{"compound": "w-BN", "system": "Ga-for-B substitution (Ga_{B}), 1 out of 36", "method": "r²SCAN", "ΔE_sub [eV]": 4.56}
{"compound": "CGa2Mo2", "space_group": "P6_3/mmc, no. 194", "system": "Re-for-Mo substitution (Re_{Mo}), 1 out of 16", "method": "MACE-MPA-0 (machine-learned potential)", "ΔE_sub [eV]": 0.52}
{"compound": "stannite CdCu2S4Sn", "space_group": "I-42m, no. 121", "system": "As-for-Sn substitution (As_{Sn}), 1 out of 4", "method": "TM", "remark": "doubtful: it includes the strain energy of another functional's geometry", "ΔE_sub [eV]": 1.72}
{"compound": "InIrY2", "space_group": "P4/mmm, no. 123", "system": "Zn-for-In substitution (Zn_{In}), 1 out of 8", "method": "r2SCAN+SOC", "remark": "doubtful: it includes the strain energy of another functional's geometry", "ΔE_sub [eV]": 0.63}
{"compound": "Ba2In3SnZn4", "space_group": "P-4m2, no. 115", "system": "Li-for-Zn substitution (Li_{Zn}) (site 2 of 3), 1 out of 16", "method": "r2SCAN+SOC", "ΔE_sub [eV]": -0.15}
{"compound": "Al3Ga3P5Sb", "space_group": "P3m1, no. 156", "system": "Si-for-Al substitution (Si_{Al}) (site 1 of 3), 1 out of 9", "method": "PET-OMat-S+D3(BJ) (machine-learned potential)", "ΔE_sub [eV]": 1.48}
{"compound": "BO3SbSr3", "space_group": "P6_3/mmc, no. 194", "system": "Bi-for-Sb substitution (Bi_{Sb}), 1 out of 6", "method": "r²SCAN", "ΔE_sub [eV]": 0.40}
{"compound": "Heusler InPd2Sc", "space_group": "Fm-3m, no. 225", "system": "Pt-for-Pd substitution (Pt_{Pd}), 1 out of 16", "method": "r²SCAN", "ΔE_sub [eV]": -0.38}
{"compound": "La6RuIr2Rh", "space_group": "R3", "system": "Hf substituting for La (site 2 of 2), 1 in 18", "method": "r²SCAN", "ΔE_sub [eV]": 0.50}
{"compound": "W2MoSe2Te4", "space_group": "P-6m2", "system": "Nb substituting for Mo, 1 in 4", "method": "rVV10", "remark": "doubtful", "ΔE_sub [eV]": -1.00}
{"compound": "AuCTi3", "space_group": "Cmcm, no. 63", "system": "N-for-C substitution (N_{C}), 1 out of 6", "method": "r2SCAN+SOC", "remark": "doubtful: it includes the strain energy of another functional's geometry", "ΔE_sub [eV]": -1.96}
{"compound": "PtSe4Sn", "space_group": "P-3m1, no. 164", "system": "Ga-for-Sn substitution (Ga_{Sn}), 1 out of 4", "method": "rev-vdW-DF2", "ΔE_sub [eV]": -0.09}
{"compound": "B2BaIr2", "space_group": "I4/mmm, no. 139", "system": "C-for-B substitution (C_{B}), 1 out of 10", "method": "r²SCAN", "ΔE_sub [eV]": 1.76}
{"compound": "UPTe", "space_group": "I4/mmm", "system": "Se substituting for P, 1 in 10", "method": "LDA", "remark": "doubtful: it includes the strain energy of another functional's geometry", "ΔE_sub [eV]": -0.02}
{"compound": "Cu3Sn", "space_group": "I4/mmm, no. 139", "system": "Au-for-Cu substitution (Au_{Cu}) (site 2 of 2), 1 out of 24", "method": "GAM", "remark": "doubtful: it includes the strain energy of another functional's geometry", "ΔE_sub [eV]": 0.17}
{"compound": "cubic Nb3Sn", "system": "Mo-for-Sn substitution (Mo_{Sn}), 1 out of 8", "method": "GGA-PBEsol", "ΔE_sub [eV]": 0.37}
{"compound": "IrMg4Zn", "space_group": "I4/mcm, no. 140", "system": "Pt-for-Ir substitution (Pt_{Ir}), 1 out of 8", "method": "GGA-PBEsol", "ΔE_sub [eV]": -0.91}
{"compound": "Mo5Si3", "space_group": "C2/c, no. 15", "system": "Li-for-Si substitution (Li_{Si}) (next to 8 Mo and 2 Si), 1 out of 12", "method": "r²SCAN", "ΔE_sub [eV]": 1.69}
{"compound": "Mn2NbZr", "space_group": "Fm-3m, no. 225", "system": "Ta-for-Nb substitution (Ta_{Nb}), 1 out of 8", "method": "r²SCAN", "ΔE_sub [eV]": -0.22}
{"compound": "F6GeRb2", "space_group": "P6_3mc, no. 186", "system": "Ra-for-Rb substitution (Ra_{Rb}) (site 1 of 2), 1 out of 8", "method": "GGA-PBEsol", "ΔE_sub [eV]": -0.41}
{"compound": "Hf3N6NbSc2", "space_group": "C2/m, no. 12", "system": "C-for-N substitution (C_{N}) (site 1 of 2), 1 out of 18", "method": "MACE-MPA-0 (machine-learned potential)", "ΔE_sub [eV]": 1.58}
{"compound": "Ca5Bi3O", "space_group": "Fmmm", "system": "Ge substituting for Bi (9-fold site), 1 in 12", "method": "GGA-PBEsol", "ΔE_sub [eV]": 0.60}
{"compound": "TiW", "space_group": "I4/mmm, no. 139", "system": "Hf-for-Ti substitution (Hf_{Ti}) (14-fold site), 1 out of 16", "method": "PET-MAD-S 1.6 (machine-learned potential)", "ΔE_sub [eV]": 0.34}
{"compound": "Ge9Si3Sn4", "space_group": "P1, no. 1", "system": "In-for-Ge substitution (In_{Ge}) (site 7 of 9), 1 out of 18", "method": "N12", "remark": "doubtful", "ΔE_sub [eV]": 0.74}